Within HSE06 hybrid DFT, an O vacancy next to a Ga substitutional on Zr (VO–GaZr) in monoclinic ZrO2 (charge +2, spin 1/2, on the O site with 3 Zr at a mean 2.09 Å, about C1 symmetry, nucleus: Zr with 7 O at 2.03 to 2.68 Å, 2.68 Å from the atom with the most spin) (remark: the isotropic part lacks core polarization) is found to have a Zr-91 spin-dipolar hyperfine constant A_dip (A∥ = A_iso + 2A_dip) of 0.19 MHz. ε-TaN(10-11), N-terminated, with one N at 0.8 Å depth replaced by Mo (structural relaxation displaces molybdenum from the site) was studied in rev-vdW-DF2 (remark: this method missed its lab check on pure metals; reference state: metastable, as a structure with a displaced host atom lies over 1 eV lower), where its seg. energy (ref. like site at depth 4.8 Å, negative favors this site) equals -6.02 eV. Within r2SCAN on HSE06 geometries, a Pt substitutional on Ga (PtGa) in zinc-blende GaAs in #216 (charge -2, spin 1/2, about Cs symmetry, nucleus: As with 3 Ga at 2.40 to 2.43 Å and 1 Pt at 2.41 Å, 2.41 Å from the atom with the most spin, mean of 2 alike) is found to have a ⁷⁵As NQCC of -61.1 MHz and a Voronoi spin population of the atom of 0.043 electrons. Y- and H-doped o-ZrO2 (Pca2₁), Y on 3.12% of cation sites and H on 1.56% of anion sites (mechanically free, single Zr31YO63H SQS, monodomain, long axis as 1, polarization as 3, sign of P taken from the fluorite reference) was studied in DFT-LDA (remark: not checked against measurements), where its piezoelectric coefficient e33 equals -1.73 C/m², its piezoelectric coefficient e31 equals -1.10 C/m², its piezoelectric coefficient e32 equals -1.68 C/m², its piezoelectric coefficient e15 equals -0.16 C/m² and its piezoelectric coefficient e24 equals 0.75 C/m². A W atom (bonded to 6 Cl, and to Rh of the surface) of intact adsorbed WCl6 on clean Rh(111) surface (surface concentration Γ = 1.01 nm⁻²) was studied in r2SCAN on r2SCAN+rVV10 geometries (remark: at best metastable, as a reacted form is lower), where its Bader atomic charge q(W) in the electronic ground state equals 1.93 e, its final-state Bader charge of W, including the core-hole charge equals 1.48 e and its change in adsorbate Bader electron population from the ground state to the core-hole state (overestimates electron transfer) equals 1.18. Within RPBE on r2SCAN geometries, In in an interstitial position (In_i) in Ni2Si in #62 (remark: not checked against measurements; it pushes an atom of Si off its site) is found to have an E_sol(In) vs. bulk In of 4.73 eV. Within HSE06 ΔSCF on r2SCAN+rVV10 geometries, a Ta atom (bonded to 5 Cl, and to F of the surface) of intact adsorbed TaCl5 on F-terminated α-cristobalite SiO2(101) (4.9 F/nm²) (surface concentration Γ = 0.61 nm⁻²) (remark: its lab check passed, but had no case like this; its calibration, in a metal, may not carry over; less sure for a transition metal in a compound) is found to have a binding energy E_b of the tantalum 4f7/2 level with respect to the vacuum level of the surface without adsorbates (calibrated to one measured line) of 33.33 eV. the reaction ScCp2Cl* → ScCpCl* + (Cp)* on Al/Sc-terminated Al3Sc(111) precovered with 6.9 CH3 per nm² (2.03 nm² of surface per periodic cell) was studied in rev-vdW-DF2 (remark: this method missed its lab check on clean surfaces' barriers; the barrier may be far too high, as the path may not begin at the reactant's lowest pose; DFT didn't follow the whole path), where its energy barrier for the surface reaction from the adsorbed initial state equals 1.78 eV and its E_TS relative to the gas-phase reactant equals 1.00 eV. the gas-phase silylation Rh(hfac)(CO)2 + SiHCl3 → Rh(SiCl3)(CO)2 + Hhfac (Hhfac: hexafluoroacetylacetone (enol), hfac: hexafluoroacetylacetonate) was studied in transition-state theory with Eckart tunneling on PBE0-D3(BJ)//ωB97X-D3(BJ) (remark: not checked against measurements), where its log10 k_HPL at 100 °C (k in cm³/molecule/s) equals -26.9, its log10 k_HPL at 200 °C (k in cm³/molecule/s) equals -24.4, its log10 k_HPL at 300 °C (k in cm³/molecule/s) equals -22.7 and its log10 k_HPL at 400 °C (k in cm³/molecule/s) equals -21.5. Within r2SCAN+rVV10, a surface O atom (bonded to H and 2 Al, and to In of the adsorbate; donating 2 H bonds to O; 0.2 Å above the adsorbate-free surface's top heavy atom) beside intact adsorbed In(acac)3 on α-Al2O3 (0001) (hydroxylated, bridging OH: 15.3 nm⁻²) (surface concentration Γ = 0.73 nm⁻²) is found to have an oxygen–hydrogen bond length of 0.99 Å, a minimum O–Al bond length of 1.90 Å, a longest O–Al bond length of 2.16 Å, a r(O_surf–In_ads) of 2.22 Å and a closest H···O contact among donated hydrogen bonds of 2.04 Å. A C atom (bonded to 3 H and N; one of 10 alike) of intact adsorbed Ta(NMe2)5 on amorphous HfO2 bearing 6.7 OH groups per square nanometer (surface concentration Γ = 0.84 nm⁻²) was studied in r2SCAN ΔSCF on r2SCAN+rVV10 geometries (remark: its lab check passed, but had no case like this; one small patch, and a learned potential made the glass; a bond of the surface opens), where its binding energy E_b of the carbon 1s level with respect to the vacuum level of the surface without adsorbates (calibrated to one measured line) equals 290.00 eV. Within RPBE//rev-vdW-DF2, SiCl2N(CH3)2* on tetragonal MoSi2(110) (Mo/Si termination) (remark: the same calculation in rev-vdW-DF2 missed its lab check; some starts fell apart, so it may be short-lived) is found to have a ΔE_form against gas-phase CH4, NH3, SiH4, HCl and H2 of 0.09 eV.